Simulation summary

At the r2SCAN meta-GGA level, V_O near the SiO₂/Si(001) interface, model 2 (2-coordinated site (all Si) in amorphous SiO₂, 3.9 Å away from interface 1) (remark: one site in one model; shallow levels aren't counted) shows a stable charge across the gap of Si of 0.00 e.